Relaxed structures from a DFT study of MgCp2 adsorbed on bare θ-TaN(0001), ending in Ta

They can include metastable forms and reference structures, such as a clean host or a free molecule. Learned potentials proposed many of the starting structures, and made any amorphous part.

A slab (C10H10MgN36Ta48), relaxed in r2SCAN+rVV10 with the first 36 atoms held:
105
Lattice="10.1499 0 0 -5.0749 8.79 0 0 0 30" pbc="T T F"
Ta 0 0 5
Ta 5.075 0 5
Ta 2.537 1.465 5
Ta 7.612 1.465 5
Ta 0 2.93 5
Ta 5.075 2.93 5
Ta -2.537 4.395 5
Ta 2.537 4.395 5
Ta 0 5.86 5
Ta 5.075 5.86 5
Ta -2.537 7.325 5
Ta 2.537 7.325 5
N 3.383 0 6.44
N 8.458 0 6.44
N 0.846 1.465 6.44
N 5.921 1.465 6.44
N -1.692 2.93 6.44
N 3.383 2.93 6.44
N 0.846 4.395 6.44
N 5.921 4.395 6.44
N -1.692 5.86 6.44
N 3.383 5.86 6.44
N -4.229 7.325 6.44
N 0.846 7.325 6.44
Ta 0 0 7.88
Ta 5.075 0 7.88
Ta 2.537 1.465 7.88
Ta 7.612 1.465 7.88
Ta 0 2.93 7.88
Ta 5.075 2.93 7.88
Ta -2.537 4.395 7.88
Ta 2.537 4.395 7.88
Ta 0 5.86 7.88
Ta 5.075 5.86 7.88
Ta -2.537 7.325 7.88
Ta 2.537 7.325 7.88
N 3.381 -0.001 9.312
N 8.46 0.002 9.332
N 0.838 1.463 9.328
N 5.927 1.465 9.323
N 3.383 2.931 9.315
N 8.46 2.923 9.331
N 0.84 4.39 9.323
N 5.921 4.393 9.319
N -1.691 5.857 9.32
N 3.381 5.863 9.318
N -4.232 7.329 9.322
N 0.849 7.322 9.32
Ta 5.076 0.002 10.744
Ta 2.535 1.467 10.748
Ta 7.619 1.463 10.796
Ta -0.007 2.926 10.787
Ta 5.076 2.929 10.761
Ta 2.533 4.395 10.756
Ta 7.612 4.385 10.768
Ta -0.001 5.857 10.764
Ta 5.073 5.859 10.759
Ta -2.538 7.324 10.757
Ta 2.542 7.328 10.774
Ta 5.072 8.788 10.789
N 3.369 0.008 12.148
N 0.845 1.465 12.211
N 5.923 1.478 12.188
N -1.685 2.922 12.245
N 3.388 2.938 12.167
N 0.836 4.403 12.191
N 5.904 4.389 12.175
N -1.692 5.859 12.175
N 3.393 5.853 12.172
N -4.22 7.312 12.185
N 0.848 7.307 12.175
N 3.397 8.787 12.243
Ta 2.528 1.494 13.607
Ta 5.059 2.941 13.648
Ta -2.544 4.423 13.601
Ta 2.568 4.421 13.603
Ta 5.087 5.849 13.625
Ta -2.555 7.286 13.63
Ta -0.069 8.772 13.581
Ta 0.043 2.967 13.743
Ta -0.002 5.843 13.652
Ta 2.505 7.3 13.667
Ta 7.565 1.419 13.786
Ta -5.018 8.782 13.754
C 5.69 1.284 15.362
C 1.147 1.462 15.424
C 0.948 7.693 15.421
H 2.303 1.439 15.605
C 2.317 8.438 15.603
C -0.116 8.756 15.665
H 5.158 2.179 15.771
C 7.105 1.085 15.907
Mg 8.408 3.013 15.981
H 0.749 6.779 16
C 0.425 0.311 16.057
C 0.557 2.665 16.108
H -4.213 8.1 16.05
H 1.181 3.549 16.204
H 3.092 7.976 16.207
H -0.727 8.68 16.557
H 7.184 1.343 16.972
C -0.221 0.792 17.231
C -0.125 2.166 17.313
H 9.461 0.154 17.97
H -0.362 2.768 18.187

A slab (C10H10MgN36Ta48), relaxed in rev-vdW-DF2 with the first 36 atoms held:
105
Lattice="10.1844 0 0 -5.0922 8.8199 0 0 0 30.102" pbc="T T F"
Ta 0 0 5.017
Ta 5.092 0 5.017
Ta 2.546 1.47 5.017
Ta 7.638 1.47 5.017
Ta 0 2.94 5.017
Ta 5.092 2.94 5.017
Ta -2.546 4.41 5.017
Ta 2.546 4.41 5.017
Ta 0 5.88 5.017
Ta 5.092 5.88 5.017
Ta -2.546 7.35 5.017
Ta 2.546 7.35 5.017
N 3.394 0 6.462
N 8.487 0 6.462
N 0.849 1.47 6.462
N 5.941 1.47 6.462
N -1.698 2.94 6.462
N 3.395 2.94 6.462
N 0.849 4.41 6.462
N 5.941 4.41 6.462
N -1.698 5.88 6.462
N 3.394 5.88 6.462
N -4.243 7.35 6.462
N 0.849 7.35 6.462
Ta 0 0 7.907
Ta 5.092 0 7.907
Ta 2.546 1.47 7.907
Ta 7.638 1.47 7.907
Ta 0 2.94 7.907
Ta 5.092 2.94 7.907
Ta -2.546 4.41 7.907
Ta 2.546 4.41 7.907
Ta 0 5.88 7.907
Ta 5.092 5.88 7.907
Ta -2.546 7.35 7.907
Ta 2.546 7.35 7.907
N 3.393 -0.001 9.344
N 3.395 2.942 9.347
N 8.489 0.002 9.363
N 0.841 1.469 9.359
N 5.948 1.47 9.355
N 8.488 2.934 9.363
N 0.843 4.406 9.356
N 5.941 4.408 9.351
N -1.697 5.877 9.352
N 3.393 5.884 9.35
N 0.852 7.347 9.352
N -4.246 7.354 9.354
Ta 5.093 0.003 10.78
Ta 2.544 1.473 10.783
Ta 7.645 1.469 10.831
Ta -0.007 2.937 10.822
Ta 5.094 2.939 10.798
Ta 2.541 4.411 10.794
Ta 7.637 4.4 10.806
Ta -0.001 5.877 10.801
Ta 5.091 5.88 10.796
Ta -2.546 7.349 10.794
Ta 2.551 7.354 10.81
Ta 5.089 8.819 10.823
N 3.38 0.01 12.188
N 0.847 1.471 12.249
N 5.944 1.482 12.229
N 3.4 2.947 12.209
N 0.838 4.418 12.233
N 5.922 4.403 12.217
N -1.696 5.88 12.218
N 3.405 5.875 12.214
N -4.235 7.339 12.225
N 0.85 7.333 12.215
N 8.502 -0.001 12.281
N -1.691 2.931 12.288
Ta 2.537 1.495 13.647
Ta -2.554 4.438 13.649
Ta 2.578 4.436 13.649
Ta -0.069 8.799 13.629
Ta 5.077 2.951 13.691
Ta -0.003 5.866 13.697
Ta 5.101 5.869 13.671
Ta -2.564 7.316 13.673
Ta 2.513 7.329 13.707
Ta 7.59 1.422 13.829
Ta 0.041 2.974 13.782
Ta -5.04 8.816 13.79
C 5.712 1.287 15.417
C 1.153 1.461 15.465
C 0.959 7.722 15.478
H 2.321 1.427 15.644
C 2.327 8.468 15.654
C -0.109 8.785 15.722
H 5.174 2.189 15.826
C 7.132 1.089 15.959
Mg -1.748 3.042 16.028
C 0.427 0.314 16.106
C 0.573 2.673 16.149
H 0.763 6.8 16.059
H -4.233 8.123 16.099
H 1.208 3.559 16.245
H 3.113 8.007 16.259
H -0.734 8.706 16.614
H 7.215 1.351 17.031
C -0.215 0.802 17.284
C -0.115 2.183 17.359
H 9.501 0.164 18.035
H -0.332 2.791 18.243

A slab (C10H10MgN36Ta48), relaxed in vdW-DF2 with the first 36 atoms held:
105
Lattice="10.427 0 0 -5.2135 9.03 0 0 0 30.819" pbc="T T F"
Ta 0 0 5.137
Ta 5.214 0 5.137
Ta 2.606 1.505 5.137
Ta 7.82 1.505 5.137
Ta 0 3.01 5.137
Ta 5.214 3.01 5.137
Ta -2.606 4.515 5.137
Ta 2.606 4.515 5.137
Ta 0 6.02 5.137
Ta 5.213 6.02 5.137
Ta -2.606 7.525 5.137
Ta 2.606 7.525 5.137
N 3.475 0 6.616
N 8.689 0 6.616
N 0.869 1.505 6.616
N 6.083 1.505 6.616
N -1.738 3.01 6.616
N 3.475 3.01 6.616
N 0.869 4.515 6.616
N 6.083 4.515 6.616
N -1.738 6.02 6.616
N 3.475 6.02 6.616
N -4.345 7.525 6.616
N 0.869 7.525 6.616
Ta 0 0 8.095
Ta 5.214 0 8.095
Ta 2.606 1.505 8.095
Ta 7.82 1.505 8.095
Ta 0 3.01 8.095
Ta 5.214 3.01 8.095
Ta -2.606 4.515 8.095
Ta 2.606 4.515 8.095
Ta 0 6.02 8.095
Ta 5.213 6.02 8.095
Ta -2.606 7.525 8.095
Ta 2.606 7.525 8.095
N 3.474 0 9.565
N 8.69 0.001 9.586
N 0.862 1.503 9.581
N 6.087 1.504 9.577
N 3.475 3.01 9.568
N 8.69 3.003 9.585
N 0.863 4.511 9.576
N 6.082 4.513 9.573
N -1.738 6.017 9.572
N 3.473 6.024 9.572
N 0.871 7.524 9.575
N 6.078 7.529 9.575
Ta 5.216 0.004 11.044
Ta 2.606 1.507 11.042
Ta 2.6 4.516 11.049
Ta -2.607 7.525 11.049
Ta 7.826 1.502 11.092
Ta -0.007 3.005 11.08
Ta 5.215 3.006 11.057
Ta 7.817 4.503 11.063
Ta -0.003 6.018 11.057
Ta 5.209 6.02 11.053
Ta 2.609 7.53 11.073
Ta 5.209 9.029 11.083
N 3.473 0.011 12.476
N 0.872 1.503 12.536
N 6.081 1.512 12.518
N 3.48 3.017 12.491
N 0.853 4.522 12.509
N 6.061 4.507 12.502
N -1.743 6.014 12.492
N 3.479 6.017 12.497
N -4.338 7.515 12.504
N 0.867 7.512 12.51
N -1.733 3 12.576
N 3.488 9.029 12.573
Ta 2.598 1.532 13.981
Ta 5.191 3.027 14.018
Ta -2.617 4.543 13.986
Ta 2.642 4.55 13.973
Ta -0.006 5.99 14.011
Ta 5.221 6.007 13.998
Ta -2.635 7.474 13.987
Ta -0.089 9.004 13.997
Ta 0.05 3.05 14.115
Ta 2.569 7.506 14.054
Ta -5.151 9.019 14.131
Ta 7.776 1.472 14.161
C 5.88 1.311 15.864
C 1.221 1.491 15.886
H 2.37 1.473 16.033
C 1.035 7.965 15.956
C 2.396 8.692 16.062
C -0.04 9.016 16.144
C 7.334 1.132 16.326
H 5.362 2.197 16.274
Mg -1.744 3.093 16.376
C 0.523 0.321 16.53
H 0.872 7.048 16.525
C 0.61 2.706 16.553
H -4.212 8.379 16.583
H 1.231 3.586 16.677
H 3.178 8.248 16.666
H -0.732 8.926 16.972
H 7.471 1.414 17.379
C -0.168 0.816 17.689
C -0.107 2.2 17.75
H 9.795 0.182 18.434
H -0.365 2.802 18.616
